DFT results

HSE06 run on zircon-type hafnium orthosilicate, point defect C_Hf finished: distance from the C atom to its nearest neighbour, O (charge -3) = 1.27 Å, displacement of the C atom from the lattice site (charge -3) = 1.37 Å